Computed values

According to r²SCAN, Ca4Ga3Mg (space group P4/mmm) has an avg. Bader charge (Ca) of 1.28 e, an avg. Bader charge (Mg) of -0.20 e and an avg. Bader charge (Ga) of -1.63 e.

At the r²SCAN level, RhSiZr2 (space group Pmc2_1) shows an avg. Bader charge (Zr) of 1.54 e, an avg. Bader charge (Rh) of -1.73 e and an avg. Bader charge (Si) of -1.35 e.

According to r2SCAN+rVV10, Br15RuZr6 (space group Im-3m) has an avg. Bader charge (Zr) of 1.95 e, an avg. Bader charge (Ru) of -2.29 e and an avg. Bader charge (Br) of -0.63 e.

According to r2SCAN+rVV10, Rb2SeSiTe2 (space group C2/m) has an avg. Bader charge (Rb) of 0.80 e, an avg. Bader charge (Si) of 1.47 e, an avg. Bader charge (Te) of -0.93 e and an avg. Bader charge (Se) of -1.21 e.

According to r2SCAN+rVV10, C36H30O6 (space group P-1) has an avg. Bader charge (C) of 0.14 e, an avg. Bader charge (H) of 0.06 e and an avg. Bader charge (O) of -1.15 e.

According to r2SCAN+rVV10, C12H8Cu3N14O6 (space group P-1) has an avg. Bader charge (Cu) of 1.17 e, an avg. Bader charge (C) of 0.45 e, an avg. Bader charge (O) of -1.03 e, an avg. Bader charge (N) of -0.27 e and an avg. Bader charge (H) of 0.14 e.

At the r²SCAN level, LaNiGe3 (space group Cmmm) shows an avg. Bader charge (La) of 1.47 e, an avg. Bader charge (Ni) of -0.42 e and an avg. Bader charge (Ge) of -0.35 e.

At the r²SCAN level, Al4Ru (space group Cm) shows an avg. Bader charge (Ru) of -4.57 e and an avg. Bader charge (Al) of 1.14 e.

At the r2SCAN+rVV10 level, C15H15O2RuS (space group P-1) shows an avg. Bader charge (Ru) of 0.78 e, an avg. Bader charge (H) of 0.05 e, an avg. Bader charge (C) of 0.05 e, an avg. Bader charge (O) of -1.21 e and an avg. Bader charge (S) of 0.20 e.

According to r²SCAN, F7HK2Ti (space group P2_1/m) has an avg. Bader charge (K) of 0.92 e, an avg. Bader charge (Ti) of 2.54 e, an avg. Bader charge (H) of 0.75 e and an avg. Bader charge (F) of -0.73 e.

At the r2SCAN+rVV10 level, Cl18Cs2SrTa6 (space group R-3) shows an avg. Bader charge (Cs) of 0.88 e, an avg. Bader charge (Sr) of 1.64 e, an avg. Bader charge (Ta) of 1.43 e and an avg. Bader charge (Cl) of -0.67 e.

According to r²SCAN, paraelectric Bi2Nb2O9Pb has an avg. Bader charge (Pb) of 1.47 e, an avg. Bader charge (Bi) of 1.99 e, an avg. Bader charge (Nb) of 2.88 e and an avg. Bader charge (O) of -1.25 e.

According to r²SCAN, Ag2Mg6Zn (space group Immm) has an avg. Bader charge (Mg) of 1.34 e, an avg. Bader charge (Ag) of -2.68 e and an avg. Bader charge (Zn) of -2.70 e.

At the r²SCAN level, Al3CuGe2Y3 (space group P-62m) shows an avg. Bader charge (Y) of 1.56 e, an avg. Bader charge (Cu) of -1.75 e, an avg. Bader charge (Al) of 0.45 e and an avg. Bader charge (Ge) of -2.14 e.

At the r²SCAN level, C15 Mo2Zr (space group Fd-3m) shows an avg. Bader charge (Zr) of 1.43 e and an avg. Bader charge (Mo) of -0.71 e.

At the r2SCAN+rVV10 level, C12H12HgN6O8 (space group P-1) shows an avg. Bader charge (Hg) of 1.11 e, an avg. Bader charge (C) of 0.43 e, an avg. Bader charge (O) of -0.73 e, an avg. Bader charge (N) of -0.58 e and an avg. Bader charge (H) of 0.25 e.

According to r2SCAN+rVV10, Cl2MgO2Pb2 (space group C2/m) has an avg. Bader charge (Pb) of 1.31 e, an avg. Bader charge (Mg) of 1.74 e, an avg. Bader charge (O) of -1.34 e and an avg. Bader charge (Cl) of -0.84 e.

According to r2SCAN+rVV10, Bi2Hg (space group C2/c) has an avg. Bader charge (Hg) of -0.10 e and an avg. Bader charge (Bi) of 0.05 e.

According to r²SCAN, Pd8Sb2Se (space group C2/m) has an avg. Bader charge (Pd) of -0.14 e, an avg. Bader charge (Sb) of 0.64 e and an avg. Bader charge (Se) of -0.16 e.

At the r2SCAN+rVV10 level, C16H8S3 (space group Pmn2_1) shows an avg. Bader charge (C) of -0.08 e, an avg. Bader charge (H) of 0.08 e and an avg. Bader charge (S) of 0.20 e.

At the r²SCAN level, Ce9O20Y (space group P-1) shows an avg. Bader charge (Ce) of 2.40 e, an avg. Bader charge (Y) of 2.28 e and an avg. Bader charge (O) of -1.19 e.

At the r²SCAN level, CaLaNiRh (space group Amm2) shows an avg. Bader charge (Ca) of 1.29 e, an avg. Bader charge (La) of 1.23 e, an avg. Bader charge (Ni) of -1.02 e and an avg. Bader charge (Rh) of -1.50 e.

According to r²SCAN, AsS3Sc6Se2 (space group C2/m) has an avg. Bader charge (Sc) of 1.62 e, an avg. Bader charge (As) of -1.82 e, an avg. Bader charge (Se) of -1.44 e and an avg. Bader charge (S) of -1.68 e.

At the r²SCAN level, PtTm2 (space group Pnma) shows an avg. Bader charge (Tm) of 1.41 e and an avg. Bader charge (Pt) of -2.81 e.